hexagonal Ag3 Nb4 in P6/mmm
functional: PBEsol
K0: 173 GPa

trigonal Dy1 Ni2 O6 in P3̄1m
functional: CHGNet 0.3.0 (machine-learned potential)
K0: 114 GPa

monoclinic Ba1 Cd2 O4 Rb2 in C2/m
functional: PBEsol
K0: 45 GPa

tetragonal Ag2 Cu1 Ta1 Te4 in P4̄2m
functional: SevenNet-l3i5 (machine-learned potential)
K0: 15 GPa